Computed values

intergranular diffusion of N along the Σ9 (114)[1-10] symmetric tilt boundary in bcc Ta was studied in RPBE (remark: the same calculation in r2SCAN missed its lab check), where its energy change on segregation from the lowest-energy site in bulk Ta (negative if energetically favourable) equals -0.49 eV.